DFT results

* monoclinic GaB3N2P2 [P2_1/m]: PBE+D3(BJ) formation energy -0.06 eV per atom
* hexagonal tungsten cobalt germanide WCoGe [P-62m]: BLYP density of states within about 0.2 eV of the Fermi level 1.104 states/eV per atom, spin polarisation near the Fermi level -21.22 %, largest spin moment on one atom 0.631 μB
* orthorhombic ordered W0.25Mo0.75S2 [Imm2], uniaxially strained by -0.75% along [100]: PBE+D3(BJ) lattice constant a 3.126 Å, lattice constant b 24.19 Å, lattice constant c 5.465 Å, density 5.852 g/cm³, mean distance to the nearest neighbour 2.397 Å, shortest distance from S to its first shell of neighbours 2.395 Å
* orthorhombic niobium vanadium nitride NbVN2 [Pmm2]: PBEsol formation energy -1.32 eV per atom
* orthorhombic lithium chromium oxide LiCr3O8 [Pnnm], non-spin-polarized: PBEsol volume 11.5 Å³ per atom
* monoclinic iridium platinum nickel silicide IrPtNi2Si4 [Pm], uniaxially strained by +1% along [001]: MACE-MPA-0 (machine-learned potential) energy relative to the unstrained cell 0.564 meV/atom, uniaxial stress, positive in tension 1.351 GPa
* tetragonal zinc iron oxide ZnFeO2 [P4/mmm]: LDA net magnetic moment 1.01 μB per atom
* tetragonal ruthenium palladium nickel germanide RuPd2NiGe2 [P-4m2]: PBEsol density of states within about 0.2 eV of the Fermi level 0.762 states/eV per atom